compound  functional  remark  static dielectric constant
amorphous Hf66Si25Al9 oxide  DFT-r2SCAN  a learned potential made the glass  14.079